r2SCAN meta-GGA run on Sc5Rh2 in C2/c finished: crystal density = 4.84 g cm⁻³, formation energy ΔEcp relative to the most competing phases = 19 meV atom⁻¹, cohesive energy of the solid = 5.05 eV per atom, total density of states (TDOS) at EF = 1.02 per eV per atom
r2SCAN+rVV10 run on Mn2VO5 in Pnma finished: crystal density = 4.19 g cm⁻³, formation energy ΔEcp relative to the most competing phases = 37 meV atom⁻¹, cohesive energy of the solid = 5.57 eV per atom